DFT results

Calculations on orthorhombic YScIn2N4 (yttrium scandium indium nitride) (Pmmm, #47) (+3% uniaxial strain parallel to [001]) with PET-MAD-S 1.6 (machine-learned potential) (remark: without LO-TO splitting) yield a highest-frequency Γ mode without LO–TO splitting of 558 1/cm. Calculations on an isolated sheet of WMoS4 (tungsten molybdenum sulfide) (+1.5% uniaxial strain along the shortest lattice vector) with SCAN yield an electron affinity (EA) of 4.41 eV. Calculations on tetragonal La-Co-Zn compound La2CoZn8 (P4/mmm, #123) with DFT (PBE) yield a net magnetic moment μ of 0.00 μB per atom. With SCAN, we obtain for Zn2SSe (Cm) a CBM effective mass of 0.16 m_0.